Simulation summary

1. SnPb$_2$TeO$_4$Br$_2$ (space group No. 38): MS2 (remark: doubtful: it includes the strain energy of another functional's geometry) ΔH$_{mix}$ relative to Pb$_3$TeO$_4$Br$_2$ (Amm2) and Sn$_3$TeO$_4$Br$_2$ (Amm2) -23.31 meV/atom